| Crystal | Space group | Case | expt. | Method | Remark | Result |
|---|---|---|---|---|---|---|
| Al1 Cu2 Fe4 Hf4 In3 Rh2 | Fmm2 | - | - | PET-OMat-S (machine-learned potential) | not the ground state; without LO-TO splitting | ω_max(Γ) 288 1/cm |
| NaTiSe2 | C2/c | - | - | PBEsol | doubtful: it relaxed to a cell whose proportions differ from the given one's by over 8% | enthalpy of formation -1.05 eV atom⁻¹ |
| Li2 Mg1 S4 Sn1 | I-4 | - | - | MACE-MPA-0 (machine-learned potential) | without LO-TO splitting | ω_max(Γ) 343 1/cm |
| zinc blende ZnTe | - | +1.2% shear strain between [110] and [001] | unstrained ZnTe (zinc blende, F-43m): hole mass 0.6 m_e (single value) | MS-B86bl | - | orientationally averaged effective hole mass (harmonic average) 0.196 m_e; E_strain 0.519 meV atom⁻¹; stress in shear 0.445 GPa |
| SnHfBr6 | C2/m | - | - | PET-OMat-S+D3(BJ) (machine-learned potential) | - | K0 17 GPa |
| Mn6 Pd1 Pt1 | Fm-3m | - | - | PBEsol | doubtful | N(E) within ~0.2 eV of EF 1.308 states/eV per atom |
| Cu3Au-type TiIr3 | - | - | - | MS-B86bl | - | N(E) within ~0.2 eV of EF 0.661 states/eV per atom; average vF 4.836 10⁵ m/s |
| C6 Co1 Cu3 N6 | P-31m | - | - | revTPSS | doubtful: it includes the strain energy of another functional's geometry | enthalpy of formation 0.36 eV atom⁻¹ |